Task: estimate the r2SCAN+rVV10 result for the band of the antisymmetric C-H stretch of CH3 bonded to Si (6 modes per cell) at the reacting site before the step O-SiMe3* + Al2Me6 → O-Al2Me5* + SiMe4 (earlier: SiMe3(NMe2) binds at O-H and loses NMe2 as HNMe2) on α-cristobalite SiO2(101) with a single-silanol density of 4.9 nm⁻² (computational cell 1.6 nm² in area) (remark: not checked against measurements).
Answer: infrared intensity (per cell, field normal to the surface) 17 km/mol